| Compound | Case | Functional | Remark | Result |
|---|---|---|---|---|
| a-SiO2 with 4.1 surface OH sites per nm² | band of the bend of OH bonded to Si (mixed with the Si-O stretch of OH bonded to Si; umbrella of SiH3 bonded to O; the 2nd highest in wavenumber of 3 such; one mode per cell) at the reacting site after the step O-H* + SiH3(NiPr2) → O-SiH3* + HNiPr2, lateral cell size 1.5 nm² | DFT-PBEsol | not checked against measurements; one small patch, and a learned potential made the glass; the product may have lower forms; rough, from few k-points | infrared intensity (per cell, summed over both in-plane directions) 29 km/mol |
| β-Si3N4(0001) with 6.0 NH2 and 6.0 NH per nm² | band of the Hf-N stretch of N bonded to two C and Hf (mixed with the rock of CH3 bonded to N; one mode per cell) at the reacting site before the step N-Hf(NH2)(NMe2)2* + NH3 → N-Hf(NH2)2(NMe2)* + HNMe2 (earlier: Hf(NMe2)4 binds at N-H and loses NMe2 as HNMe2, then NH3 replaces the grafted group's NMe2 with NH2, releasing HNMe2), 1.5 nm² cell | DFT-PBEsol | not checked against measurements | infrared intensity (per cell, field normal to the surface) 0.9 km/mol |
| a-InGaZnO4 with 6.9 surface OH sites per nm² | band of the O-H stretch of hydrogen-bonded OH bonded to two Zn (one mode per cell) at the reacting site after the step O-HfCl3* + H2O → O-HfCl2(OH)* + HCl (earlier: HfCl4 binds at O-H and loses Cl as HCl), lateral cell size 1.2 nm² | DFT-PBEsol | not checked against measurements; one small patch, and a learned potential made the glass; other bonds also changed, which the equation doesn't show; the product may have lower forms | infrared intensity (per cell, field normal to the surface) 38 km/mol |
| surface-hydroxylated α-Al2O3(0001) with bridge-bonded OH at an areal density of 15.3 nm⁻² | band of the O-H stretch of hydrogen-bonded OH bonded to two Al (the lower in wavenumber of 2 such; 3 modes per cell) at the reacting site before the step O-SiMe3* + ZnEt2 → O-ZnEt* + SiMe3Et (earlier: SiMe3(NMe2) binds at O-H and loses NMe2 as HNMe2), lateral cell size 1.4 nm² | DFT-PBEsol | not checked against measurements | infrared intensity (per cell, field normal to the surface) 5.1 km/mol |
| otherwise H-passivated Si(001)-(2×1) surface | band of the rock of SiH3 bonded to Ge (2 modes per cell) at the reacting site after the step SiH4(g) → SiH3* + H* (at the two atoms of one dimer (bare Si and bare Ge)), lateral cell size 2.4 nm² | DFT-PBEsol | not checked against measurements; the product may have lower forms | infrared intensity (per cell, field normal to the surface) 0.6 km/mol |
| clean Rh(111) | band of the antisymmetric C-H stretch of CH3 bonded to Al (2 modes per cell) at the reacting site before the step Cl* + AlMe2* → AlMe2Cl (earlier: AlMe2Cl monomer dissociates at its bond to Cl), lateral cell size 1.0 nm² | r2SCAN+rVV10 | not checked against measurements | infrared intensity (per cell, field normal to the surface) 0.2 km/mol |
| hydroxylated (001) face of monoclinic-phase HfO2 with bridge-bonded OH at an areal density of 7.6 nm⁻² | band of the Mo-Cl stretch of Cl bonded to Mo (one mode per cell) at the reacting site before the step O-H* + O-MoO2Cl* → (O)2MoO2* + HCl (earlier: MoO2Cl2 binds at O-H and loses Cl as HCl), lateral cell size 1.1 nm² | r2SCAN+rVV10 | not checked against measurements; less sure, as it couples to atoms that were held | infrared intensity (per cell, field normal to the surface) 6.6 km/mol |
| clean Ru(0001) | band of the scissor of CH2 bonded to C and three Ru (one mode per cell) at the reacting site before the step Et* → CH2=CH2* + H* (earlier: Et is adsorbed alone), lateral cell size 1.0 nm² | DFT-PBEsol | not checked against measurements | infrared intensity (per cell, field normal to the surface) 0.1 km/mol |
| bare Mo(110) | band of the up-and-down vibration of H bonded to three Mo (mixed with the in-plane vibration of H bonded to three Mo; 3 modes per cell) at the reacting site after the step SiH2* → SiH* + H* (earlier: SiH4 dissociates at its bond to H, then the fragment gives H to the face), 1.1 nm² cell | r2SCAN+rVV10 | not checked against measurements; the product may have lower forms | infrared intensity (per cell, field normal to the surface) 0.2 km/mol |
| clean Ir(111) | band of the bend of CH bonded to two C, Ir and Pt (mixed with the bend of CH bonded to two C and Pt; twist of CH2 bonded to C and Ir; the 2nd highest in wavenumber of 5 such; one mode per cell) at the reacting site after the step Pt(MeCp)Me3 → C9H15Pt* + H* (Pt(MeCp)Me3 dissociates at a C-H bond of the ring's methyl), lateral cell size 1.0 nm² | r2SCAN+rVV10 | not checked against measurements; the product may have lower forms | infrared intensity (per cell, field normal to the surface) 0.0 km/mol |